At the GGA-PBEsol level, the (100) surface of Pb2Sn2SeTe3 (C2/m) (21.8 Å film) shows a surface energy of 0.45 J/m².